| Formula | System | Functional | Remark | Result |
|---|---|---|---|---|
| Cd-doped cubic BN (F-43m) with 6.25% of the B sites substituted (5.3×10²¹ cm⁻³) | periodically doped with neutral impurities, r2SCAN cell parameters from before doping, excluding SOC | HSE06 on r2SCAN geometries | not checked against measurements; its carriers are neither clearly free nor bound; the valence band edge is ill-defined | calculated average position of the spin-majority impurity-derived gap band with respect to the valence band top 0.18 eV; calculated E_bottom(in-gap impurity band, majority spin) − E_V -0.01 eV; calculated upper limit of the majority-spin band of impurity gap states above the valence-band maximum (VBM) 0.55 eV; occupied fraction of the impurity-derived majority-spin gap states 100 %; Cd character of the majority-spin in-gap impurity band 19 %; total projected weight on Cd's neighbors of the in-gap impurity states in the majority spin channel 42 % |
| GaAs (F-43m) with Pb on 6.25% of the Ga sites (1.4×10²¹ cm⁻³) | periodic array of neutral dopants, at the undoped r2SCAN lattice, no spin-orbit coupling | LAK on r2SCAN geometries | not checked against measurements; its carriers are neither clearly free nor bound | calculated average position of the spin-majority impurity-derived gap band with respect to the valence band top 1.19 eV; calculated E_bottom(in-gap impurity band, majority spin) − E_V 0.65 eV; calculated upper limit of the majority-spin band of impurity gap states above the valence-band maximum (VBM) 1.32 eV; occupied fraction of the impurity-derived majority-spin gap states 96 %; Pb character of the majority-spin in-gap impurity band 27 %; total projected weight on Pb's neighbors of the in-gap impurity states in the majority spin channel 47 % |